First-principles data

amorphous InGaZnO4 of low density (4.75 g/cm³), Zn atom (bonded to 4 O; 3.91 Å from the defect) at interstitial H (charge -1; as H on metal; nearest metals Ga at 1.5 Å, Ga at 3.6 Å, Ga at 3.6 Å and Zn at 3.9 Å) | HSE06 on r²SCAN geometries (remark: such values missed their lab check; a learned potential made the glass; usually not the lowest form at this charge) | ⁶⁷Zn quadrupolar coupling constant C_Q: -22.7 MHz